DFT results

We ran HISS on Sr2CaMoO6 (C2/m) (remark: doubtful) and found that its m_h* (harmonic average over directions) is 2.768 m_0.